Simulation summary

At the LAK level, a metal–insulator–metal stack of a-HfO2 between W(110) electrodes, with 6.2 more O atoms per nm² (interface ID: 1) (remark: one small model of the interface; the same calculation in HSE06 failed its lab check on electron barriers) shows a hole barrier from the Fermi level to the oxide's VBM of 3.47 eV.
At the r²SCAN level, a stack of orthorhombic Hf0.5Zr0.5O2 between W(001) electrodes (interface ID: 1) (remark: one small model of the interface; the same calculation in HSE06 failed its lab check on electron barriers) shows a hole barrier from the Fermi level to the oxide's VBM of 3.69 eV.
According to LAK, a TiN(001)/a-Ta2O5/TiN(001) stack (interface ID: 1) (remark: one small model of the interface; the same calculation in HSE06 failed its lab check on electron barriers) has a hole barrier from the Fermi level to the oxide's VBM of 3.52 eV.
At the GGA-PBEsol level, a stack of orthorhombic Hf0.5Zr0.5O2 between TiN(111) electrodes (interface ID: 1) (remark: one small model of the interface; the same calculation in HSE06 failed its lab check on electron barriers) shows a hole barrier from the Fermi level to the oxide's VBM of 3.49 eV.
According to LAK, a stack of monoclinic HfO2(010) between TiN(001) electrodes (interface 1) (remark: one small model of the interface; the same calculation in HSE06 failed its lab check on electron barriers) has a hole barrier from the Fermi level to the oxide's VBM of 3.98 eV.
At the r²SCAN level, a stack of amorphous HfO2 between TaN(001) electrodes (interface 1) (remark: one small model of the interface; the same calculation in HSE06 failed its lab check on electron barriers) shows a hole barrier from the Fermi level to the oxide's VBM of 3.52 eV.
According to LAK, a stack of monoclinic HfO2(010) between Pt(111) electrodes (interface ID: 1) (remark: one small model of the interface; run without spin; the same calculation in HSE06 failed its lab check on electron barriers) has a hole barrier from the Fermi level to the oxide's VBM of 2.42 eV.
At the LAK level, a TaN(001)/a-SiO2/TaN(001) sandwich structure with 4.0 additional oxygen atoms per square nanometre (interface ID: 1) (remark: one small model of the interface; the same calculation in HSE06 failed its lab check on electron barriers) shows a hole barrier from the Fermi level to the oxide's VBM of 3.49 eV.
According to GGA-PBEsol, a Ti3AlC(001)/a-HfO2/Ti3AlC(001) stack (interface ID: 1) (remark: one small model of the interface; the same calculation in HSE06 failed its lab check on electron barriers) has a hole barrier from the Fermi level to the oxide's VBM of 3.14 eV.
According to LAK, a metal–insulator–metal stack of a-Al2O3 between Mo(110) electrodes, with 6.2 more O atoms per nm² (interface ID: 1) (remark: one small model of the interface; the same calculation in HSE06 failed its lab check on electron barriers) has a hole barrier from the Fermi level to the oxide's VBM of 2.98 eV.
At the GGA-PBEsol level, a stack of amorphous ZrO2 between Pt(111) electrodes (interface 2) (remark: one small model of the interface; the same calculation in HSE06 failed its lab check on electron barriers) shows a hole barrier from the Fermi level to the oxide's VBM of 1.21 eV.
At the HSE level, a stack of amorphous Al2O3 between Ru(0001) electrodes (interface 1) (remark: one small model of the interface; run without spin; this method failed its lab check on electron barriers) shows a hole barrier from the Fermi level to the oxide's VBM of 3.01 eV.
According to GGA-PBEsol, a TiN(001)/a-Al2O3/TiN(001) sandwich structure with 5.2 additional oxygen atoms per square nanometre (interface ID: 2) (remark: one small model of the interface; the same calculation in HSE06 failed its lab check on electron barriers) has a hole barrier from the Fermi level to the oxide's VBM of 2.11 eV.
According to LAK, a stack of monoclinic HfO2(001) between TaC(001) electrodes (interface ID: 1) (remark: one small model of the interface; the same calculation in HSE06 failed its lab check on electron barriers) has a hole barrier from the Fermi level to the oxide's VBM of 4.18 eV.
At the LAK level, a stack of amorphous SiO2 between W(110) electrodes with 1.8 more O per nm² (interface 1) (remark: one small model of the interface; the same calculation in HSE06 failed its lab check on electron barriers) shows a hole barrier from the Fermi level to the oxide's VBM of 3.95 eV.
According to r²SCAN, a stack of amorphous HfO2 and amorphous SiO2 between TiN(001) electrodes with 1.7 more O per nm² (interface 2 (with the amorphous SiO2)) (remark: one small model of the interface; the same calculation in HSE06 failed its lab check on electron barriers) has a hole barrier from the Fermi level to the oxide's VBM of 3.56 eV.